First-principles data

r2SCAN run on NaFe4As12 in Im-3 finished: bulk modulus = 105 GPa
diffusion Monte Carlo on cohesion (with LDA's fixed nodes) run on Be₇O₄N₂ in P6₃/mmc finished: cohesive energy by diffusion Monte Carlo = 5.73 eV per atom
r2SCAN+rVV10 run on Hf₂WO₇ in P1 finished: density = 9.06 g/cm³, energy above competing phases = 31 meV/atom, cohesive energy = 7.39 eV/atom
r2SCAN run on La₄NiTi₂N₇ in I4mm finished: shear modulus = 43 GPa, Young's modulus = 118 GPa
LAK run on Ti₂RuO₆ in P2₁/c finished: volume = 10.8 Å³/atom
r2SCAN run on Co₃Pd₉Te₈ in R32 finished: shear modulus = 32 GPa, Young's modulus = 85 GPa
r2SCAN run on HfSn3 in Pm-3m finished: net moment = 0.00 μB/atom
r2SCAN run on MgAuAs in Pnma finished: density = 8.53 g/cm³, energy above competing phases = 138 meV/atom, cohesive energy = 3.02 eV/atom, states at Fermi level = 0.02 per eV per atom
r2SCAN+rVV10 run on Au2RuSe3 in Pm finished: energy of formation = -0.22 eV/atom
r2SCAN run on Sc₄Fe₇Si₆ in Im-3m finished: largest atomic moment = 2.50 μB, magnetisation = 0.36 T, size of the spin polarisation at Fermi level = 28 %
r2SCAN run on ordered MnCd₀.₅Zn₀.₅ in Fm-3m finished: energy of formation = 0.03 eV/atom
HSE06 run on PtO(OH)2 in P212121 finished: theoretical band gap = 0.25 eV
diffusion Monte Carlo on cohesion (with LDA's fixed nodes, against r2SCAN+rVV10) run on anti-Ruddlesden–Popper Ca4As2O in I4/mmm finished: correction by diffusion Monte Carlo to the cohesive energy = -0.33 eV per atom
r2SCAN+rVV10 run on Fr₃NaPt₂BiSb₃ in Pm finished: bulk modulus = 15 GPa
r2SCAN+U run on Ti8O13 in R-3 finished: net moment = 0.00 μB/atom
GW (G₀W₀@r2SCAN) run on BF₃ in P4₁2₁2 finished: theoretical band gap = 14.47 eV